Compound & Theory & Plasma frequency ω$_p$ [eV] & rms Fermi velocity ⟨v_F²⟩^(1/2) [×10⁵ m/s] & λ × ρ$_0$ [×10⁻¹⁶ Ω m²] \\
\hline
cubic Laves phase Ni$_2$Pr & r²SCAN & 3.37 & 4.15 & 18.7 \\